Simulation summary

formula	space group	case	method	remark	result
scandium(III) selenide (Sc2Se3)	#62	-	r2SCAN	-	lowest optical phonon at the zone centre (negative if imaginary) 59.07 cm⁻¹
BaSc2Ag3	#123	-	PBEsol	-	lowest optical phonon at the zone centre (negative if imaginary) 55.61 cm⁻¹
Fe4ZrSi3	#123	-	SevenNet-0 (machine-learned potential)	-	formation energy -0.47 eV per atom
Zn4SSe2Te	Pmm2	+3.6% shear strain between [100] and [010]	DD-PBE0	-	calculated band gap 1.99 eV
Ir5Pt3	P4/mmm	on the lattice of Ir5Rh3	HSE06	-	lowest optical phonon at the zone centre (negative if imaginary) 56.30 cm⁻¹
PdPt5Cu2	#139	-	EAM (force field)	without LO-TO splitting	highest zone-center phonon frequency 222 cm⁻¹
Mg5SSe3Te	R3m	-	r2SCAN+rVV10	-	mean electron effective mass 0.23 electron masses
Li4AuCl3	Pm-3m	-	HSE06	-	formation energy -1.42 eV per atom
TiAg	#187	superlattice period 3 + 3	PBEsol	-	resistivity from phonons at 300 K (in the basal plane) 41.52 μΩ cm; resistivity from phonons at 300 K (along c) 113.4 μΩ cm; electron-phonon coupling constant λ 0.480; electrons' mean free path at 300 K 3.971 nm
RbMg4P2As	#123	uniaxial [100] strain of +2.4%	LDA	-	energy relative to the unstrained cell 3.622 meV/atom; uniaxial stress, positive in tension 2.057 GPa
CuIn4AlTe8	#111	-	TASK	-	mean electron effective mass 0.22 electron masses
BeMgSe2	#122	-	PBEsol	-	mean electron effective mass 0.38 electron masses
YbNi4Zn	#216	-	PBEsol	doubtful	lattice constant a 6.772 Å; mean distance from the Zn site to its 16 nearest neighbours 2.837 Å
Sr4Br7Cl	Pm	-	LDA	-	hole mass (harmonic mean over directions) 1.129 m_e; energy of mixing from SrBr2 and SrCl2 in the Pnma structure 5.076 meV/atom
Sr4ZnAl	P4/mmm	-	SCAN	doubtful	density of states within about 0.2 eV of the Fermi level 0.761 states/eV per atom
MgSc2SiO6	#146	-	PBEsol	-	formation energy -3.17 eV per atom